freestanding TiO<sub>2</sub> thin film with (100) surfaces and 2 cation layers derived from the orthorhombic α-PbO<sub>2</sub>-type structure (Pbcn), hkl relative to a 4.5 Å × 5.5 Å × 4.9 Å cell, unpassivated by PBEsol on r2SCAN+rVV10 geometries (remark: not checked against measurements; the film left that phase as it relaxed, and what it became depends on the search; these methods wrongly put other TiO2 phases below rutile) -> total energy referenced to the bulk rutile structure (space group P42/mnm) 981.3 meV per cation